According to rev-vdW-DF2//r²SCAN+rVV10, the reaction Ru(dmpd)* + H2 → RuH(dmpd)* + H* (with that H on an atom that held the fragment) on amorphous HfO₂ with 6.7 OH/nm² after O-H* + Ru(dmpd)2 → O-Ru(dmpd)* + Hdmpd (1.19 nm² periodic slab model) (remark: not checked against measurements; one patch of a glass that a learned potential made; the precursor's own reaction is doubtful; the product is barely a minimum) has a final-state energy with products adsorbed, relative to reactants at infinite separation of 0.60 eV.